DFT results

DFT (PBEsol) gives the (110) surface plane of RbBaHgBi in No. 216 (d_slab = 11.9 Å) a γ_surf of 0.30 J/m2. SevenNet-0 (machine-learned potential) predicts that a neutral In-on-Cu antisite in CaCuIn4 in P21/m (24-atom cell, from the pure elements) has an E_f of 0.51 eV. DFT (r2SCAN) predicts that a neutral iron monovacancy (site 1 of 3) in Fe5Ga3 in No. 65 (32 atoms per supercell) has an average outward displacement of the defect's nearest neighbors of -0.029 Å and a maximum host-atom displacement of 0.138 Å. GW (G₀W₀@r²SCAN) gives Rb2GeAs2 in No. 72 a calculated largest energy gap near the Fermi level of 1.810 eV and a calculated electronic gap between occupied and empty levels of 1.810 eV. DD-r²SCANH gives InAl7N8 in Cm a calculated largest energy gap near the Fermi level of 5.452 eV and a calculated electronic gap between occupied and empty levels of 5.452 eV. hybrid DFT (HSE06) gives the (010) surface of InAl2As3 in Cc (18.5 Å film) a conduction band minimum below the vacuum level of 3.93 eV. r²SCAN+rVV10 gives the (100) surface plane of MnAl3 in No. 136 (d_slab = 6.2 Å) an electron work function of 4.09 eV. DFT (r2SCAN) gives Pt5Cu6Zn in No. 71 a length of lattice vector a of 3.834 Å, a unit-cell parameter b of 7.267 Å, a c-axis lattice parameter of 11.47 Å, a mass per unit volume of 14.78 g/cm³, a mean nearest-neighbour (NN) spacing of 2.605 Å and a minimum interatomic distance of 2.577 Å. DFT (r2SCAN) gives Sr2Ca3IrPd in P-1 a mean separation ⟨d⟩ between palladium and its 9 closest neighbors of 3.252 Å. r²SCAN+SOC predicts that ZrPd2 in No. 139 has a N(E) within ~0.4 eV of EF of 0.523 states/eV per atom. hybrid DFT (HSE06) gives CoSn4 in P4/nbm a N(E) within ~0.2 eV of EF of 0.325 states/eV per atom. r²SCAN+SOC gives neutral interstitial carbon in TaPd6Te in No. 123 (32-atom host supercell, chemical potentials taken from the elemental phases) (remark: doubtful: it includes the strain energy of another functional's geometry) an E_f of 2.53 eV. DFT (r2SCAN) gives the (110) surface plane of Ga3PAs2 in No. 20 (d_slab = 15.9 Å) a γ_surf of 1.18 J/m2. hybrid DFT (HSE06) predicts that neutral interstitial vanadium in V4AgTe8 in No. 119 (26-atom host supercell, chemical potentials taken from the elemental phases) (remark: doubtful: it includes the strain energy of another functional's geometry) has an E_f of -1.65 eV. DFT (r2SCAN) predicts that neutral interstitial oxygen in TlCuBiCl6 in No. 5 (27 atoms per supercell) has a maximum host-atom displacement of 1.502 Å. DFT (r2SCAN) gives Bi substituting for Hf (site 2 of 2) in Ba4Hf3S10 in I4/mmm (1 in 6) a length of lattice vector a of 5.030 Å, a c-axis lattice parameter of 35.80 Å, an average distance from the dopant site to its 6 nearest neighbors of 2.670 Å and a change in average atomic volume of 2.900 %. DFT (r2SCAN) gives Ba2Au4Ga3Sn in No. 115 a N(E) within ~0.4 eV of EF of 0.452 states/eV per atom. DFT (r2SCAN) predicts that a slab cut parallel to the (001) plane of MoCo2 (approximately 8 Å in thickness, {0001}-oriented in the parent hexagonal frame, ruthenium in place of the outermost cobalt) has a calculated Eg of 0.00 eV. DFT (r2SCAN) predicts that a neutral platinum monovacancy (site 4 of 4) in Pt4NiCuAl9 in No. 1 (45 atoms per supercell) has a N(E) within ~0.4 eV of EF of 0.421 states/eV per atom. DFT (r2SCAN) gives a neutral N interstitial in HgSb2 in P-3m1 (27-atom cell, Sb-rich) an E_f of 1.90 eV. DFT-LDA gives a bromine atom occupying a sulfur lattice site in MgAg2TiS4 in No. 82 (sublattice concentration 1/16) (remark: doubtful: the moment doesn't fit the electron count, so bands are partly filled on this k-mesh) a net spin magnetization integrated over the cell of 0.861 μB and a largest single-site spin moment (m_max) of 0.577 μB. DFT (r2SCAN) gives a rhodium atom occupying a cobalt lattice site (next to 6 Co, 3 Cu and 3 Ni) in Co4NiCu in No. 146 (sublattice concentration 1/16) a length of lattice vector a of 4.309 Å, a c-axis lattice parameter of 12.30 Å, an average distance from the dopant site to its 12 nearest neighbors of 2.530 Å and a change in average atomic volume of 1.571 %. SOGGA predicts that a niobium atom occupying a vanadium lattice site in HfVF6 in No. 225 (sublattice concentration 1/4) has a largest single-site spin moment (m_max) of 2.639 μB. revTPSS predicts that Nb3Se in No. 223 has a N(E) within ~0.4 eV of EF of 0.558 states/eV per atom. rVV10 gives the (10-10) surface plane of Mg3Y3Pt2Al in No. 189 (d_slab = 19.3 Å) (remark: doubtful: it includes the strain energy of another functional's geometry) a γ_surf of 1.32 J/m2. LAK gives Pb5SnSe4S2 in P2/m (remark: doubtful: it includes the strain energy of another functional's geometry) an energy relative to the composition-weighted average of Pb5SnS6 and Pb5SnSe6 in their P2/m forms of 11.10 meV/atom. DFT (PBEsol) gives the (110) surface plane of Ru2AuAl3 in No. 123 (d_slab = 8.7 Å) a γ_surf of 1.93 J/m2. DFT (PBEsol) predicts that a neutral H interstitial in HfSn3O8 in P2 (24-atom cell, from the pure elements) has an E_f of 0.89 eV. r²SCAN+rVV10 gives a gold atom occupying a palladium lattice site in PdCu4 in No. 12 (sublattice concentration 1/6) a substitutional energy of 0.27 eV. DFT (PBEsol) gives a (010) film of FePd5 (about 11 Å thick) a N(E) within ~0.2 eV of EF of 0.978 states/eV per atom, an electron spin polarization in an energy window around EF of -26.11 % and a largest single-site spin moment (m_max) of 3.359 μB. DFT (r2SCAN) predicts that PdAu2Sn6 in C2/m has a volume per atom of 26.1 A^3/atom. AM05 gives a neutral Se vacancy in a sheet of PdSeO3 (40-atom cell) (remark: doubtful) a conduction band minimum below the vacuum level of 5.05 eV.